Simulation summary

1. H_ad–Ta_Mo complex, free-standing 2H-phase MoS2 single layer: HSE (remark: the same atoms are lower as another defect; such values missed their lab check) charge-state transition level (+1/0) referenced to the VBM -0.21 eV, charge-state transition level (+1/0) under the CBM 2.43 eV, vacuum-referenced (+1/0) charge transition level -6.59 eV, charge-state transition level (0/-1) referenced to the VBM 2.24 eV, charge-state transition level (0/-1) under the CBM -0.02 eV, vacuum-referenced (0/-1) charge transition level -4.13 eV